Computed values

With RPA@r2SCAN, we obtain for TaY2N3O (space group Immm) a formation energy of -1.9 eV per atom. With r2SCAN-L, we obtain for CuCo4Ti (space group F-43m) (remark: doubtful) a volume of 12 Å³ per atom.